Simulation summary

## TiN (100), bare, bis(tert-butylimido)bis(dimethylamido)molybdenum adsorbed on a full inhibitor layer of bis(dimethylamino)dimethylsilane (bound by SiMe2(NMe2)2 → SiC4H12N* + C2H6N*; 1.1 per nm²), less one molecule per cell,, in-plane cell area 1.78 nm², pressure of the gas 10 Pa
transition-state theory on optB88-vdW//r2SCAN+rVV10 results
remark: not checked against measurements; with estimated vibrations
log10 of the equilibrium fractional coverage by the intact molecule at 250 °C, ignoring reactions: 0.0